1. LaMnSi2 (Cmcm), (010) surface, ending in La over Si: DFT-r2SCAN work function φ 2.29 eV
2. Cu7Ag (P4/mmm), (100) surface, ending in Cu3Ag over 4 Cu: DFT-r2SCAN work function φ 4.37 eV